Computed values

C<sub>4</sub>H<sub>6</sub>Se (space group C2/c, no. 15) was studied in r²SCAN+D3(BJ), where its theoretical E<sub>gap</sub> equals 1.8 eV.
Within r²SCAN, PtAuPb<sub>2</sub> (space group R-3m, no. 166) is found to have a density of states N(E) averaged over approximately E<sub>F</sub> ± 0.2 eV of 0.409 states/eV per atom, a mean Fermi speed of 10.86 10⁵ m/s and an E − E(P-3m1) of 100.1 meV/atom.
Within SevenNet-0 (machine-learned potential), Ta2Ru4NiIr (space group P4/mmm) is found to have a formation energy of -0.3 eV atom⁻¹.
Within LDA, LiAgPbN<sub>2</sub> (space group P-4m2, no. 115) is found to have a VRH shear modulus G of 35.33 GPa, a VRH-averaged elastic modulus E of 94.27 GPa, a C11 of 148.5 GPa, a C12 of 101.3 GPa, a C13 of 61.59 GPa and a C33 of 123.7 GPa.